{"compound": "Co2Cu2Ni3", "space_group": "Cm", "method": "EAM (force field)", "bulk modulus B0 [GPa]": 166}
{"compound": "tetragonal Pb2CoO2Cl2", "space_group": "I4/mmm, no. 139", "method": "v2-sregTM", "magnetization M [μ_B/atom]": 0.37}
{"compound": "tetragonal CrPd2Ag", "space_group": "P4/mmm, no. 123", "system": "pressurized to 16 GPa", "method": "rVV10", "orbital moment of the most magnetic element [μ_B]": 0.014}
{"compound": "tetragonal HfTaAg", "space_group": "P4/nmm, no. 129", "method": "r2SCAN-L", "remark": "doubtful: it includes the strain energy of another functional's geometry", "formation energy from the elements [eV per atom]": -0.03}
{"compound": "Ca4Ni4Ga", "space_group": "C2/m", "method": "PBEsol", "density of states within about 0.2 eV of the Fermi energy [states/eV per atom]": 0.538}
{"compound": "hexagonal ZnAu2Ga", "space_group": "P63/mmc, no. 194", "system": "pressurized to 10 GPa", "method": "vdW-DF2", "density of states within about 0.2 eV of the Fermi energy [states/eV per atom]": 0.259}
{"compound": "trigonal PbZnS2", "space_group": "P3m1, no. 156", "system": "pressurized to 2 GPa", "method": "GLLB-SC", "reciprocal of the direction-averaged inverse hole effective mass [m0]": 0.613}
{"compound": "Cs3AuGe4", "space_group": "Pmmn", "method": "r2SCAN", "remark": "doubtful", "reciprocal of the direction-averaged inverse hole effective mass [m0]": 0.479}
{"compound": "hexagonal SrNiCuSi", "space_group": "P63mc, no. 186", "system": "uniaxial strain ε = -0.8% along [11-20]", "method": "MACE-MPA-0 (machine-learned potential)", "elastic strain energy [meV atom⁻¹]": 0.559, "uniaxial stress (tension positive) [GPa]": -1.151}
{"compound": "Cs3O4F", "space_group": "I4/mmm", "method": "r2SCAN", "density of states within about 0.2 eV of the Fermi energy [states/eV per atom]": 1.595}
{"compound": "O'3-sodium nickel oxide", "system": "biaxial ε∥ = +0.75%, (001) plane", "method": "r2SCAN", "magnetization M [μ_B/atom]": 0.25}
{"compound": "cubic Na3SbTe4", "space_group": "I-43m, no. 217", "method": "PBEsol", "formation energy from the elements [eV per atom]": -0.48}